First-principles data

| compound | system | functional | remark | result |
|---|---|---|---|---|
| (101) face of α-cristobalite (SiO2) bearing 4.9 single silanols (≡Si–OH) per square nanometre | reaction O-Nb(OEt)4* + H2O → O-Nb(OH)(OEt)3* + EtOH (co-reactant's ligand exchange; following O-H* + Nb(OEt)5 → O-Nb(OEt)4* + EtOH; the grafted Nb is bonded to one O and one OH of the surface), simulation box cross-sectional area: 1.63 nm2 | HSE06-D3(BJ)//r2SCAN+rVV10 | - | computed gap between the highest occupied and lowest unoccupied levels of the unreacted thin slab (surface states included) 5.36 eV; E_HOMO (slab, vs. vacuum, before reaction) -7.42 eV; vacuum-aligned lowest empty level of the slab before the surface reaction -2.06 eV; computed thin-slab Eg at the TS including surface states 5.64 eV; computed thin-slab band gap including surface states after the reaction and removal of any gaseous product 5.68 eV; energy of the slab's highest occupied state with respect to vacuum after reaction and desorption of any gaseous byproduct -7.74 eV |
| Ge(111) surface with each topmost Ge atom bonded to one H atom | etch step (*Ge)GeCl3 + Cl2(g) → *GeCl + GeCl4(g) (Cl2 breaking the last Ge-Ge back bond; once the site has reacted with 2 HCl), simulation box with 1.25 nm² in-plane area | HSE06-D3(BJ)//r2SCAN+rVV10 | its k-points omit Γ, so the gap may be too wide; may include the relief of strain in an etched pit | computed thin-slab band gap including surface states after the reaction step and removal of any gaseous product 1.89 eV; E_HOMO − E_vac of the slab (after the step, any gaseous product desorbed) -5.14 eV; position of the slab's lowest empty electronic level after the step and loss of any gaseous product (vacuum level set to zero) -3.25 eV |
| amorphous Si2N2O surface with 1.7 NH2/nm², 3.4 OH/nm² and 3.4 NH/nm² | etch step (*N)(*O)2Si(NH2) + H2O(g) → (*N)(*O)2Si(OH) + NH3(g) (H2O replacing NH2), fourfold-coordinated Si, initially 1.63/1.64 Å from its O neighbors and 1.71/1.72 Å from its N neighbors, 1.71 Å bond dissociates, 1.18 nm² simulation cell | HSE06-D3(BJ)//r2SCAN+rVV10 | its edge-sharing tetrahedra may be unusually reactive; one patch of a glass that a learned potential made; one site of one small amorphous model; the surface is metastable, as it has a lower form | computed thin-slab band gap including surface states after the reaction step and removal of any gaseous product 5.28 eV; E_HOMO − E_vac of the slab (after the step, any gaseous product desorbed) -6.68 eV; position of the slab's lowest empty electronic level after the step and loss of any gaseous product (vacuum level set to zero) -1.40 eV |
| a-Si3N4 surface model with 4.3 NH2 sites and 4.3 NH sites per nm² | etch step (*N)Si(OH)3 + H2O(g) → *NH + Si(OH)4(g) (H2O breaking the last Si-N back bond, with a neighbouring group of the surface as the proton's relay; once the site has reacted with 2 H2O), surface Si with pre-reaction bonds to O of 1.62, 1.64 and 1.64 Å and to N of 1.75 Å, of which the 1.75 Å one breaks, lateral cell area 1.16 nm² | HSE06-D3(BJ)//r2SCAN+rVV10 | one patch of a glass that a learned potential made; one site of one small amorphous model; the surface is metastable, as it has a lower form | computed gap between the highest occupied and lowest unoccupied levels of the thin slab before reaction, including surface states 4.82 eV; HOMO level of the slab before the etch step (E_vac = 0) -5.97 eV; LUMO level of the slab before the etch step (E_vac = 0) -1.15 eV |